First-principles data

1. (110) surface of MgF₂, ligand transfer F* + AlCl3 → Cl* + AlFCl2, which hands Cl to a top Mg atom (originally bonded to 5 F), 1.58 nm² cell: r²SCAN+rVV10 (remark: not checked against measurements) energy of the most stable bound configuration located relative to reactants at infinite separation -2.74 eV
2. fluorinated β-Ga₂O₃(010) with 11.6×10¹⁴ F/cm², ligand transfer F* + Hhfac → hfac* + HF, which hands hfac to a top Ga atom (originally bonded to 3 F and 2 O), 1.37 nm² cell: RPBE//r²SCAN+rVV10 (remark: not checked against measurements; the surface is metastable, as it has a lower form) energy of the most stable bound configuration located relative to reactants at infinite separation -0.23 eV, reaction energy from the strongest-bound state located to the separated products 0.40 eV
3. AlOF in amorphous form, ligand transfer F* + AlCl2(CH3) → Cl* + AlFCl(CH3), which hands Cl to a top Al atom (originally bonded to 4 F and 2 O), 1.39 nm² cell: RPBE//r²SCAN+rVV10 (remark: not checked against measurements; one site of one small amorphous model; the starting site has a lower form) energy of the most stable bound configuration located relative to reactants at infinite separation -0.22 eV, reaction energy from the strongest-bound state located to the separated products 0.43 eV